At the r²SCAN level, Ba6Mg19Al4 (space group I4/mmm) shows a volume of 28.4 Å^3/atom.
According to r²SCAN, monoclinic Ca$_{2}$Ti$_{3}$O$_{8}$ (space group C2/m) has a volume of 12.3 Å^3/atom.
According to r²SCAN+rVV10, tetragonal K$_{3}$TlTiO$_{2}$F$_{4}$ (space group I4mm) has a volume of 16.5 Å^3/atom.
According to r²SCAN, cubic TiAl$_{12}$ (space group Im$\bar{3}$) has a volume of 16.9 Å^3/atom.